Relaxed structures from a DFT study of Ta on Au's site at the 1/2⟨110⟩ 60° dislocation in Au (Fm-3m)

They can include metastable forms and reference structures, such as a clean host or a free molecule. Learned potentials proposed many of the starting structures, and made any amorphous part.

The defect in the dipole's cell (Au629Ta), relaxed in PBEsol with the first 426 atoms held:
630
Lattice="43.9403 0 -0.7218 1.2405 28.2963 0.7132 0 0 8.6613" pbc="T T T"
Au 25.762 1.048 -0.359
Au 20.598 1.246 -0.286
Au 27.482 3.318 -0.309
Au 32.586 3.256 -0.284
Au 22.343 3.484 -0.265
Au 37.706 3.279 -0.156
Au 29.203 5.614 -0.243
Au 34.266 5.583 -0.192
Au 24.117 5.735 -0.234
Au 30.933 7.942 -0.177
Au 25.957 8.037 -0.189
Au 40.888 8.031 -0.162
Au 39.33 5.637 -0.109
Au 35.922 7.942 -0.146
Au 27.719 10.375 -0.126
Au 42.842 3.41 -0.025
Au 24.541 12.894 -0.036
Au 26.217 15.231 0.034
Au 21.354 15.452 0.074
Au 23.052 17.79 0.144
Au 24.841 20.127 0.2
Au 19.93 20.302 0.224
Au 3.418 10.666 0.269
Au 21.758 22.606 0.272
Au 23.527 24.86 0.304
Au 25.272 27.098 0.326
Au 1.867 8.208 0.388
Au 20.11 27.293 0.397
Au 0.494 5.775 0.713
Au 2.457 1.239 0.805
Au 4.097 3.591 0.917
Au 28.332 0.979 1.065
Au 23.183 1.144 1.118
Au 7.662 1.351 1.085
Au 30.035 3.273 1.136
Au 18.012 1.334 1.193
Au 12.848 1.4 1.218
Au 35.143 3.259 1.212
Au 24.919 3.391 1.15
Au 19.751 3.582 1.217
Au 31.735 5.588 1.218
Au 26.666 5.664 1.198
Au 21.545 5.822 1.233
Au 5.761 5.899 1.224
Au 43.357 8.107 1.224
Au 9.334 3.659 1.262
Au 14.542 3.7 1.284
Au 36.798 5.597 1.295
Au 16.305 5.97 1.303
Au 33.429 7.931 1.283
Au 28.44 7.978 1.257
Au 38.409 7.977 1.301
Au 23.492 8.119 1.263
Au 18.646 8.322 1.307
Au 30.175 10.324 1.317
Au 25.274 10.454 1.323
Au 43.805 1.14 1.448
Au 40.27 3.332 1.357
Au 41.872 5.698 1.374
Au 11.007 5.981 1.366
Au 9.122 8.33 1.445
Au 13.89 8.419 1.369
Au 20.42 10.669 1.357
Au 15.572 10.831 1.417
Au 26.977 12.796 1.392
Au 22.11 13.006 1.426
Au 10.721 10.801 1.496
Au 12.356 13.234 1.533
Au 17.24 13.196 1.471
Au 23.786 15.341 1.499
Au 18.917 15.545 1.533
Au 2.067 27.171 1.468
Au 5.866 10.718 1.619
Au 7.485 13.149 1.627
Au 9.132 15.587 1.625
Au 14.023 15.634 1.564
Au 20.619 17.889 1.6
Au 10.79 18.008 1.618
Au 15.715 18.008 1.606
Au 7.477 20.34 1.625
Au 12.456 20.394 1.639
Au 9.081 22.722 1.625
Au 5.604 24.982 1.56
Au 7.237 27.334 1.633
Au 4.296 8.295 1.67
Au 4.246 15.476 1.737
Au 5.88 17.917 1.686
Au 22.399 20.224 1.661
Au 17.445 20.357 1.665
Au 24.326 22.521 1.693
Au 14.144 22.739 1.703
Au 19.211 22.674 1.725
Au 26.117 24.762 1.71
Au 10.732 25.063 1.705
Au 0.971 10.565 1.813
Au 2.598 13.026 1.765
Au 20.953 24.951 1.775
Au 15.841 25.058 1.786
Au 22.688 27.201 1.808
Au 12.407 27.382 1.825
Au 17.54 27.356 1.858
Au 1.488 3.501 2.22
Au 3.093 5.848 2.314
Au 5.052 1.319 2.366
Au 25.762 1.048 2.528
Au 20.598 1.246 2.601
Au 10.262 1.38 2.627
Au 27.482 3.318 2.578
Au 32.586 3.256 2.603
Au 22.343 3.484 2.622
Au 6.723 3.623 2.591
Au 29.203 5.614 2.644
Au 15.429 1.388 2.66
Au 37.706 3.279 2.731
Au 11.938 3.695 2.737
Au 17.148 3.66 2.698
Au 34.266 5.583 2.695
Au 24.117 5.735 2.653
Au 18.942 5.908 2.709
Au 30.933 7.942 2.711
Au 35.922 7.942 2.741
Au 25.957 8.037 2.698
Au 40.888 8.031 2.725
Au 21.054 8.219 2.725
Au 39.33 5.637 2.779
Au 8.383 5.939 2.796
Au 13.651 5.997 2.784
Au 11.514 8.386 2.846
Au 16.263 8.397 2.781
Au 27.719 10.375 2.761
Au 22.843 10.556 2.78
Au 17.998 10.77 2.828
Au 42.842 3.41 2.863
Au 13.146 10.839 2.897
Au 24.541 12.894 2.851
Au 19.678 13.114 2.891
Au 14.798 13.238 2.943
Au 26.217 15.231 2.922
Au 6.713 8.3 2.967
Au 8.297 10.752 2.992
Au 9.92 13.196 3.019
Au 21.354 15.452 2.961
Au 11.576 15.624 3.033
Au 16.472 15.608 2.99
Au 23.052 17.79 3.031
Au 18.173 17.963 3.049
Au 6.548 22.679 3.028
Au 4.653 27.264 2.984
Au 5.044 13.1 3.134
Au 6.69 15.538 3.118
Au 8.333 17.971 3.086
Au 13.252 18.023 3.052
Au 24.841 20.127 3.087
Au 4.998 20.283 3.091
Au 19.93 20.302 3.111
Au 9.963 20.378 3.069
Au 14.952 20.387 3.098
Au 11.613 22.74 3.112
Au 8.168 25.039 3.072
Au 3.418 10.666 3.156
Au 21.758 22.606 3.159
Au 16.676 22.719 3.165
Au 23.527 24.86 3.191
Au 18.393 25.019 3.232
Au 13.289 25.069 3.204
Au 25.272 27.098 3.213
Au 9.827 27.364 3.191
Au 1.867 8.208 3.275
Au 20.11 27.293 3.284
Au 14.975 27.384 3.3
Au 0.494 5.775 3.6
Au 2.457 1.239 3.692
Au 4.097 3.591 3.804
Au 28.332 0.979 3.952
Au 23.183 1.144 4.005
Au 7.662 1.351 3.972
Au 30.035 3.273 4.023
Au 24.919 3.391 4.037
Au 18.012 1.334 4.08
Au 12.848 1.4 4.105
Au 35.143 3.259 4.099
Au 19.751 3.582 4.104
Au 9.334 3.659 4.149
Au 31.735 5.588 4.105
Au 26.666 5.664 4.085
Au 21.545 5.822 4.12
Au 5.761 5.899 4.111
Au 28.44 7.978 4.144
Au 43.357 8.107 4.111
Au 40.27 3.332 4.244
Au 14.542 3.7 4.171
Au 36.798 5.597 4.182
Au 16.305 5.97 4.191
Au 33.429 7.931 4.17
Au 38.409 7.977 4.188
Au 23.492 8.119 4.15
Au 18.646 8.322 4.194
Au 30.175 10.324 4.204
Au 25.274 10.454 4.21
Au 20.42 10.669 4.245
Au 43.805 1.14 4.335
Au 41.872 5.698 4.261
Au 11.007 5.981 4.253
Au 9.122 8.33 4.332
Au 13.89 8.419 4.257
Au 15.572 10.831 4.304
Au 26.977 12.796 4.279
Au 22.11 13.006 4.313
Au 10.721 10.801 4.383
Au 12.356 13.234 4.42
Au 17.24 13.196 4.358
Au 23.786 15.341 4.386
Au 18.917 15.545 4.42
Au 5.604 24.982 4.447
Au 2.067 27.171 4.355
Au 5.866 10.718 4.506
Au 7.485 13.149 4.514
Au 9.132 15.587 4.512
Au 14.023 15.634 4.451
Au 20.619 17.889 4.487
Au 10.79 18.008 4.505
Au 15.715 18.008 4.493
Au 22.399 20.224 4.548
Au 7.477 20.34 4.512
Au 12.456 20.394 4.526
Au 9.081 22.722 4.512
Au 7.237 27.334 4.52
Au 4.296 8.295 4.557
Au 4.246 15.476 4.624
Au 5.88 17.917 4.573
Au 17.445 20.357 4.552
Au 24.326 22.521 4.58
Au 14.144 22.739 4.59
Au 19.211 22.674 4.612
Au 26.117 24.762 4.597
Au 10.732 25.063 4.592
Au 0.971 10.565 4.7
Au 2.598 13.026 4.652
Au 20.953 24.951 4.662
Au 15.841 25.058 4.673
Au 22.688 27.201 4.695
Au 12.407 27.382 4.712
Au 17.54 27.356 4.746
Au 1.488 3.501 5.107
Au 3.093 5.848 5.201
Au 5.052 1.319 5.253
Au 25.762 1.048 5.415
Au 20.598 1.246 5.488
Au 10.262 1.38 5.514
Au 15.429 1.388 5.547
Au 27.482 3.318 5.465
Au 32.586 3.256 5.49
Au 22.343 3.484 5.51
Au 6.723 3.623 5.478
Au 29.203 5.614 5.531
Au 24.117 5.735 5.54
Au 37.706 3.279 5.618
Au 11.938 3.695 5.624
Au 17.148 3.66 5.586
Au 34.266 5.583 5.582
Au 18.942 5.908 5.596
Au 30.933 7.942 5.598
Au 35.922 7.942 5.628
Au 25.957 8.037 5.586
Au 40.888 8.031 5.612
Au 21.054 8.219 5.612
Au 27.719 10.375 5.648
Au 39.33 5.637 5.666
Au 8.383 5.94 5.683
Au 13.651 5.997 5.671
Au 11.514 8.386 5.733
Au 16.263 8.397 5.668
Au 22.843 10.556 5.667
Au 17.998 10.77 5.715
Au 24.541 12.894 5.738
Au 42.842 3.41 5.75
Au 13.145 10.839 5.784
Au 19.678 13.114 5.778
Au 14.798 13.238 5.83
Au 26.217 15.231 5.809
Au 21.354 15.452 5.848
Au 6.713 8.3 5.855
Au 8.297 10.752 5.879
Au 9.92 13.196 5.906
Au 11.576 15.624 5.92
Au 16.472 15.608 5.877
Au 23.052 17.79 5.918
Au 13.252 18.023 5.939
Au 18.173 17.963 5.936
Au 6.548 22.679 5.916
Au 4.653 27.264 5.871
Au 3.418 10.666 6.043
Au 5.044 13.1 6.021
Au 6.69 15.538 6.005
Au 8.333 17.971 5.973
Au 24.841 20.127 5.974
Au 4.998 20.283 5.978
Au 19.93 20.302 5.998
Au 9.963 20.378 5.956
Au 14.952 20.387 5.985
Au 21.758 22.606 6.046
Au 11.613 22.74 5.999
Au 8.168 25.039 5.959
Au 16.676 22.719 6.052
Au 23.527 24.86 6.078
Au 18.393 25.019 6.119
Au 13.289 25.069 6.091
Au 25.272 27.098 6.1
Au 9.827 27.364 6.078
Au 1.867 8.208 6.162
Au 20.11 27.293 6.171
Au 14.975 27.384 6.187
Au 0.494 5.775 6.487
Au 2.457 1.239 6.579
Au 4.097 3.591 6.692
Au 28.332 0.979 6.839
Au 23.183 1.144 6.893
Au 7.662 1.351 6.859
Au 30.035 3.273 6.91
Au 24.919 3.391 6.925
Au 18.012 1.334 6.968
Au 12.848 1.4 6.992
Au 35.143 3.259 6.987
Au 19.751 3.582 6.991
Au 9.334 3.659 7.037
Au 31.735 5.588 6.992
Au 26.666 5.664 6.973
Au 21.545 5.822 7.007
Au 5.761 5.899 6.998
Au 28.44 7.978 7.031
Au 23.492 8.119 7.038
Au 43.357 8.107 6.999
Au 40.27 3.332 7.131
Au 14.542 3.7 7.058
Au 36.798 5.597 7.069
Au 41.872 5.698 7.149
Au 11.007 5.981 7.14
Au 16.305 5.97 7.078
Au 33.429 7.931 7.057
Au 38.409 7.977 7.075
Au 18.646 8.322 7.081
Au 13.89 8.419 7.144
Au 30.175 10.324 7.091
Au 25.274 10.454 7.098
Au 20.42 10.669 7.131
Au 43.805 1.14 7.223
Au 9.122 8.33 7.219
Au 15.572 10.831 7.191
Au 26.977 12.796 7.167
Au 22.11 13.006 7.2
Au 17.24 13.196 7.245
Au 2.067 27.171 7.242
Au 10.721 10.801 7.27
Au 12.356 13.234 7.307
Au 23.786 15.341 7.274
Au 18.917 15.545 7.307
Au 14.023 15.634 7.338
Au 5.604 24.982 7.334
Au 4.296 8.295 7.444
Au 5.866 10.718 7.393
Au 7.485 13.149 7.402
Au 9.132 15.587 7.399
Au 20.619 17.889 7.374
Au 10.79 18.008 7.392
Au 15.715 18.008 7.38
Au 22.399 20.224 7.435
Au 7.477 20.34 7.399
Au 12.456 20.394 7.413
Au 17.445 20.357 7.439
Au 9.081 22.722 7.399
Au 7.237 27.334 7.407
Au 2.598 13.026 7.539
Au 4.246 15.476 7.511
Au 5.88 17.917 7.461
Au 24.326 22.521 7.468
Au 14.144 22.739 7.477
Au 19.211 22.674 7.499
Au 26.117 24.762 7.485
Au 20.953 24.951 7.549
Au 10.732 25.063 7.479
Au 0.971 10.565 7.586
Au 15.841 25.058 7.56
Au 22.688 27.201 7.582
Au 12.407 27.382 7.599
Au 17.54 27.356 7.633
Au 1.488 3.502 7.994
Au 5.052 1.319 8.14
Au 3.093 5.848 8.088
Au 10.262 1.38 8.401
Au 15.429 1.388 8.434
Au 6.723 3.623 8.365
Au 11.938 3.695 8.511
Au 17.148 3.66 8.472
Au 18.942 5.908 8.483
Au 21.054 8.219 8.499
Au 8.383 5.939 8.569
Au 13.651 5.997 8.558
Au 11.514 8.386 8.62
Au 16.263 8.397 8.555
Au 22.843 10.556 8.554
Au 17.998 10.77 8.602
Au 6.713 8.3 8.741
Au 13.146 10.839 8.671
Au 19.678 13.114 8.665
Au 14.798 13.238 8.717
Au 8.297 10.752 8.766
Au 9.92 13.196 8.793
Au 11.576 15.624 8.807
Au 16.472 15.608 8.764
Au 13.252 18.023 8.826
Au 18.173 17.963 8.823
Au 9.963 20.378 8.843
Au 6.548 22.679 8.802
Au 8.168 25.039 8.846
Au 4.653 27.264 8.757
Au 5.044 13.1 8.908
Au 6.69 15.538 8.892
Au 8.333 17.971 8.86
Au 4.998 20.283 8.865
Au 14.952 20.387 8.872
Au 11.613 22.74 8.886
Au 16.676 22.719 8.939
Au 18.393 25.019 9.006
Au 13.289 25.069 8.977
Au 9.827 27.364 8.965
Au 14.975 27.384 9.074
Au 30.899 0.945 -0.379
Au 36.049 0.952 -0.257
Au 42.464 10.466 -0.264
Au 44.093 12.924 -0.322
Au 37.557 10.348 -0.157
Au 39.201 12.78 -0.186
Au 40.847 15.208 -0.201
Au 42.477 17.645 -0.223
Au 41.219 1.052 -0.06
Au 32.639 10.304 -0.128
Au 29.422 12.728 -0.066
Au 34.318 12.7 -0.108
Au 35.974 15.132 -0.094
Au 37.585 17.607 -0.076
Au 39.159 20.018 -0.054
Au 31.096 15.094 -0.019
Au 32.744 17.487 0.026
Au 27.893 17.572 0.095
Au 29.636 19.942 0.143
Au 34.398 19.937 0.051
Au 32.218 22.332 0.129
Au 37.483 22.337 0.08
Au 26.925 22.436 0.215
Au 33.935 24.625 0.167
Au 28.72 24.68 0.223
Au 30.444 26.946 0.259
Au 35.614 26.935 0.306
Au 39.152 24.677 0.384
Au 42.797 22.463 0.649
Au 40.822 26.998 0.579
Au 44.391 24.813 0.715
Au 33.469 0.942 1.1
Au 40.011 10.396 1.243
Au 41.647 12.834 1.196
Au 43.294 15.283 1.168
Au 38.634 0.98 1.296
Au 35.1 10.314 1.308
Au 36.761 12.735 1.303
Au 38.405 15.172 1.302
Au 40.02 17.596 1.307
Au 41.591 20.015 1.263
Au 31.87 12.694 1.36
Au 33.537 15.087 1.39
Au 35.16 17.505 1.443
Au 36.767 19.982 1.44
Au 28.653 15.141 1.453
Au 30.316 17.502 1.505
Au 25.475 17.677 1.568
Au 32.005 19.908 1.553
Au 27.244 20.022 1.612
Au 34.83 22.349 1.556
Au 29.547 22.367 1.62
Au 4.005 22.615 1.552
Au 31.324 24.631 1.631
Au 2.529 20.205 1.704
Au 36.538 24.65 1.664
Au 33.023 26.93 1.7
Au 27.859 27.006 1.73
Au 0.981 17.747 1.842
Au 40.142 22.413 1.778
Au 38.211 26.956 1.865
Au 41.782 24.727 2.037
Au 43.414 27.076 2.125
Au 30.898 0.948 2.51
Au 44.032 20.103 2.543
Au 36.048 0.948 2.631
Au 42.463 10.466 2.624
Au 44.094 12.922 2.565
Au 37.558 10.347 2.729
Au 39.204 12.77 2.702
Au 40.843 15.212 2.683
Au 42.468 17.646 2.659
Au 41.216 1.05 2.827
Au 32.638 10.303 2.759
Au 29.421 12.726 2.821
Au 34.317 12.698 2.781
Au 35.977 15.117 2.796
Au 37.591 17.569 2.827
Au 31.094 15.091 2.868
Au 32.735 17.484 2.915
Au 39.156 20.011 2.854
Au 1.444 22.538 2.945
Au 3.033 24.903 2.946
Au 27.897 17.572 2.983
Au 29.616 19.94 3.026
Au 34.386 19.927 2.953
Au 32.187 22.332 3.019
Au 37.49 22.374 2.992
Au 26.919 22.433 3.105
Au 33.927 24.638 3.06
Au 28.719 24.679 3.112
Au 30.444 26.945 3.148
Au 3.43 17.845 3.195
Au 35.608 26.942 3.19
Au 1.8 15.388 3.253
Au 39.151 24.679 3.268
Au 42.795 22.461 3.535
Au 40.816 26.993 3.465
Au 44.388 24.812 3.601
Au 33.468 0.941 3.991
Au 40.012 10.393 4.135
Au 41.646 12.837 4.082
Au 43.293 15.285 4.052
Au 41.584 20.013 4.135
Au 38.632 0.979 4.184
Au 35.1 10.313 4.195
Au 31.87 12.694 4.248
Au 36.761 12.731 4.191
Au 38.404 15.175 4.194
Au 40.018 17.593 4.2
Au 28.654 15.141 4.34
Au 33.536 15.089 4.28
Au 35.164 17.506 4.306
Au 30.317 17.504 4.396
Au 31.999 19.908 4.427
Au 36.753 20.002 4.395
Au 34.826 22.357 4.41
Au 4.008 22.615 4.437
Au 25.476 17.677 4.454
Au 27.245 20.023 4.509
Au 29.555 22.367 4.506
Au 31.328 24.63 4.522
Au 2.534 20.204 4.599
Au 36.54 24.648 4.55
Au 33.025 26.924 4.588
Au 27.859 27.006 4.617
Au 0.978 17.748 4.725
Au 40.144 22.413 4.665
Au 38.209 26.952 4.756
Au 41.785 24.725 4.924
Au 43.414 27.076 5.011
Au 30.9 0.942 5.395
Au 44.011 20.105 5.426
Au 36.048 0.95 5.517
Au 42.463 10.468 5.51
Au 44.093 12.925 5.452
Au 42.475 17.645 5.543
Au 32.639 10.303 5.646
Au 37.557 10.346 5.617
Au 39.201 12.78 5.586
Au 40.847 15.208 5.57
Au 41.221 1.052 5.714
Au 29.422 12.728 5.708
Au 34.316 12.7 5.669
Au 35.973 15.127 5.685
Au 37.58 17.608 5.735
Au 31.098 15.095 5.757
Au 32.747 17.491 5.803
Au 39.152 20.015 5.756
Au 1.454 22.536 5.831
Au 3.035 24.902 5.833
Au 27.894 17.572 5.871
Au 29.637 19.942 5.912
Au 34.386 19.951 5.852
Au 32.222 22.332 5.914
Au 37.495 22.341 5.899
Au 26.929 22.437 5.991
Au 33.937 24.619 5.962
Au 28.722 24.68 6
Au 30.444 26.945 6.034
Au 1.798 15.39 6.14
Au 3.426 17.845 6.082
Au 35.611 26.934 6.075
Au 39.161 24.678 6.151
Au 42.809 22.468 6.419
Au 40.825 27 6.352
Au 44.397 24.815 6.487
Au 33.471 0.939 6.876
Au 43.293 15.286 6.941
Au 40.01 10.4 7.019
Au 41.647 12.834 6.97
Au 41.586 20.017 7.027
Au 38.635 0.982 7.071
Au 35.101 10.314 7.081
Au 31.868 12.693 7.135
Au 36.761 12.733 7.077
Au 38.405 15.174 7.077
Au 40.045 17.58 7.08
Au 28.654 15.141 7.227
Au 33.54 15.097 7.166
Au 35.18 17.56 7.206
Ta 36.767 19.98 7.241
Au 30.316 17.502 7.281
Au 25.473 17.678 7.341
Au 32.003 19.908 7.324
Au 34.954 22.315 7.316
Au 4.01 22.613 7.327
Au 27.254 20.024 7.39
Au 29.562 22.366 7.394
Au 31.332 24.63 7.407
Au 36.557 24.667 7.439
Au 2.523 20.204 7.481
Au 33.029 26.927 7.474
Au 27.858 27.006 7.504
Au 0.978 17.749 7.614
Au 40.189 22.434 7.568
Au 38.222 26.96 7.642
Au 41.794 24.739 7.813
Au 43.419 27.078 7.9
Au 44.012 20.105 8.317
Au 1.448 22.537 8.719
Au 3.035 24.902 8.72
Au 1.798 15.389 9.028
Au 3.427 17.845 8.969
